Computed values

## β-trisilicon tetranitride in P6_3/m, Re atom occupying a Si lattice site, net spin moment: 2 μB for charge -5, 1 μB for charge -6
r²SCAN results
remark: an unsure charge correction; this method missed its lab check
transition level above valence band (-5/-6): 4.87 eV
transition level below conduction band (-5/-6): 0.12 eV

## a free-standing (111) film of 5 cation layers cut from monoclinic (P21/c) HfO2, at -3% biaxial strain, bare
one-shot HSE06 on r²SCAN+rVV10 orbitals and geometries results
remark: not checked against measurements
surface energy (mean of both faces, relative to the equally strained crystal): 1.21 J/m²
energy relative to the bulk monoclinic (P21/c) phase without strain: 430.8 meV per cation
energy of the equally strained crystal that it was cut from relative to the bulk monoclinic (P21/c) phase without strain: 84.3 meV per cation

## amorphous InGaZnO4 with a low mass density of 5.53 g cm⁻³, Ga atom (bonded to 4 O; 3.98 Å from the defect) at an O vacancy holding one H (charge -1; as H on metal; the missing O was bonded to 1 Ga and 3 Zn; nearest metals Zn at 2.0 Å, Ga at 2.2 Å, Zn at 2.5 Å, Zn at 2.5 Å and Zn at 2.7 Å)
r²SCAN results
remark: not checked against measurements; a learned potential made the glass; it may ionize in a larger cell; metals trap two of the electrons, and in HSE06 such forms are almost never as stable as charge +1; without the cell's charged background, about 0.2 eV higher per unit of positive charge; with the core hole its sign may differ
initial-state Ga 1s binding-energy shift (relative to its element's mean in the defect-free film): 0.28 eV
initial-state Ga 1s binding-energy shift (relative to the same atom without the defect): 0.24 eV

## polar o-HfO2 co-doped on the cation sublattice with Sc (3.12%) and Nb (3.12%), unstressed, one Hf30ScNbO64 SQS, uniform polarization inversion, SA-type oxygen displacement across the cation planes, Pbcm structure on the path
r²SCAN results
remark: the same calculation in r2SCAN+rVV10 missed its lab check; real films switch at far lower fields
intrinsic coercive field from the path's steepest slope (forward): 18.1 MV/cm
intrinsic coercive field from the path's steepest slope (backward): 18.1 MV/cm